DFT results

crystal & symmetry & system & functional & remark & result \\
\hline
one Li atom on free-standing monolayer h-BN with a single B vacancy, at 2% biaxial tension & - & - & r2SCAN+rVV10 & not checked against measurements; leaving the opening costs more & activation energy for penetration of the sheet from the site where it lands 1.36 eV \\
surface reaction AlH(N(CH$_{3}$)$_{3}$)(ads) → AlH(ads) + N(CH$_{3}$)$_{3}$(ads) on Co(0001) & - & - & harmonic transition-state theory on r2SCAN+rVV10//rev-vdW-DF2 & the same calculation in rev-vdW-DF2 missed its lab check on barriers & log₁₀ of the forward rate constant k$_{f}$ (s⁻¹) at 200 °C 5.5; log₁₀ of the forward rate constant k$_{f}$ (s⁻¹) at 300 °C 6.9; log₁₀ of the forward rate constant k$_{f}$ (s⁻¹) at 400 °C 7.9; log10 of the reverse rate constant in s⁻¹ at 300 °C, per site at unit coverages 7.8 \\
MoI$_{4}$(a) + H(a) → MoI$_{3}$(a) + HI(a) on Mo$_{5}$Si$_{3}$(110) (Si-terminated) & - & - & rev-vdW-DF2 & this method missed its lab check; only an estimate, as no saddle converged & activation barrier with respect to the separately adsorbed reactants 1.38 eV \\
gas-phase ion-pair formation e⁻ + InCl(NEtMe) → In(NEtMe)⁺ + Cl⁻ + e⁻ & - & - & B2GP-PLYP-D3(BJ)//ωB97X-D3(BJ) & not checked against measurements & thermochemical threshold E$_{th}$(0 K) 5.67 eV \\
HfZrO4 & Pc & Ga on Hf's site next to a vacancy of O, an ordered alloy, in its lowest form at each charge & HSE06 & not checked against measurements & ΔV$_{rel}$ (q = +1, E$_{F}$ = E$_{V}$) -3.1 Å^3; relaxation volume (charge state +1, electron reservoir at the CBM) -1.4 Å^3; biaxial strain coefficient of the formation energy ((001) plane, tensile strain positive) in charge state +1, Fermi energy at the valence-band maximum 91 meV/%; linear coefficient of E$_{f}$(ε) for uniaxial stress in the [100] direction, ε > 0 in tension, charge state +1, ε$_{F}$ at the VBM 18 meV/% \\
aqueous conversion of [MoO3F(H2O)]⁻ (distorted trigonal bipyramidal, singlet) to [MoO2F(OH)2]⁻ (square pyramidal, singlet) & - & balanced by liquid water & PBE0-D3(BJ)/SMD//B3LYP-D4 with no outer waters & not checked against measurements & standard-state Gibbs free energy change (25 °C) 7.7 kJ mol⁻¹ \\
tetragonal P42/nmc phase of HfO$_{2}$ with Sn on 6.25% of the cation sublattice and charge-uncompensated vacancies on 1.56% of the O sublattice & - & stress-free, one quasi-random Hf30Sn2O63 cell & r2SCAN & the same calculation in r2SCAN+rVV10 missed its lab check; the tetragonal cell is distorted, and is tetragonal only on average & tr(ε^S)/3 (static, relative) 41.9; lowest principal clamped static permittivity ε^S 18.9; second-largest principal static permittivity at constant strain 47.5; largest principal static relative permittivity ε^S 59.3 \\
reaction Ti(N(CH3)2)(NH3)(Cp)* → Ti(NH3)(Cp)* + N(CH3)2* on N/Ti-terminated TiN(100) & - & - & harmonic transition-state theory on r2SCAN+rVV10//rev-vdW-DF2 & the same calculation in rev-vdW-DF2 missed its lab check on barriers; a lower path, on which other bonds change too, may exist & log₁₀ of the forward rate constant k$_{f}$ (s⁻¹) at 200 °C -1.8; log₁₀ of the forward rate constant k$_{f}$ (s⁻¹) at 300 °C 0.8; log₁₀ of the forward rate constant k$_{f}$ (s⁻¹) at 400 °C 2.6; log10 of the reverse rate constant in s⁻¹ at 300 °C, per site at unit coverages 7.7 \\
Mn on the Sc site at the Σ5 (310)[001] symmetric tilt grain boundary of L1_2 Al$_{3}$Sc & - & 0.95 solute atoms per nm² & PBEsol + Landauer transport & the same calculation in r2SCAN missed its lab check on pure metals' clean boundaries; what a magnetic solute adds depends strongly on the functional; may not be converged & spin-up areal resistance 4.20 fΩ m²; spin-down resistance-area product 3.71 fΩ m² \\
amorphous In2O3 & - & O atom (bonded to 4 In; 3.92 Å from the defect) at an O vacancy (charge +2; the missing O was bonded to 4 In; nearest metals In at 2.2 Å, In at 2.4 Å, In at 2.4 Å, In at 2.7 Å and In at 4.0 Å) & HSE06 on r2SCAN geometries & such values missed their lab check; a learned potential made the glass & nuclear quadrupole coupling constant C_Q of ¹⁷O -1.91 MHz \\
aqueous species Ce(HSO$_{4}$)(H$_{2}$O)$_{7}$²⁺ & - & square antiprismatic, doublet, ligand bound by 1 sulfuryl O, protonated at sulfuryl O; ligand, in any protonation state: sulfate & ωB97M-V/SMD//B3LYP-D4 with no outer waters & - & Wiberg bond order from Ce to the ligand's sulfuryl O 0.36; lowest Ce–OH2 Wiberg bond index 0.25; Ce–H₂O Wiberg bond order (highest value) 0.35 \\
(01-12) surface of InF$_{3}$ & - & reaction InI2* + F* + HI(g) → InI3* + HF(g) at a top In atom (originally bonded to 6 F), 1.17 nm² cell & ωB97M-V//r2SCAN+rVV10 & not checked against measurements; a state may be metastable & reaction energy of the ligand's uptake 0.06 eV \\
amorphous In-Ga-Zn-O (In:Ga:Zn = 2:2:1) & - & O atom (bonded to 4 In; 2.95 Å from the defect) at interstitial H (charge +1; as a hydroxyl; nearest metals In at 2.4 Å, In at 2.6 Å, Ga at 2.7 Å, In at 3.1 Å and In at 3.3 Å) & HSE06 on r2SCAN geometries & such values missed their lab check; a learned potential made the glass; includes a lasting rearrangement of the glass & nuclear quadrupole coupling constant C_Q of ¹⁷O -2.21 MHz \\
Cu on Mo's site in amorphous Mo2C & - & mean over sites & RPBE on r2SCAN geometries & not checked against measurements; a learned potential made the glass; sites were chosen for an easy hop of the host's atom & vacancy binding energy, E$_{b}$, with a neighbouring Mo vacancy (positive if attractive) 0.21 eV \\
wurtzite gallium(III) nitride & - & Ge atom occupying a N lattice site, net spin 1 μB at charge 0 and 0 μB at charge -1 & HSE06 & such barriers missed their lab check, and real ones can be far lower & ΔE$_{b}$ for electron capture, q = 0 (classical, from potential energy curves along the configuration coordinate) 0.28 eV; E$_{b}$ (Marcus), electron capture, q = 0 0.32 eV; activation barrier for capture of a hole at charge -1, Marcus model 0.81 eV \\
the reaction Mo(PhEt)2* → Mo(cyclo[C(CHCH3)CHCHCHCHCH])(PhEt)* + H* on Mo(110) & - & PhEt: ethylbenzene & harmonic transition-state theory on r2SCAN+rVV10//rev-vdW-DF2 & the same calculation in rev-vdW-DF2 missed its lab check on barriers & log₁₀ of the forward rate constant k$_{f}$ (s⁻¹) at 200 °C 10.4; log₁₀ of the forward rate constant k$_{f}$ (s⁻¹) at 300 °C 10.9; log₁₀ of the forward rate constant k$_{f}$ (s⁻¹) at 400 °C 11.4; log10 of the reverse rate constant in s⁻¹ at 300 °C, per site at unit coverages -24.1; base-10 logarithm of the reactive sticking coefficient at 300 °C 0.0 \\